| Compound | Symmetry | Method | Result |
|---|---|---|---|
| CuAlPO₄F | P-1 | DFT-HSE06 | computed direct band gap 4.18 eV |
| orthorhombic zinc tin nitride | Pna2₁ | DFT-HSE06 | computed direct band gap 1.35 eV; bandgap calculated with spin–orbit coupling (SOC) 1.36 eV |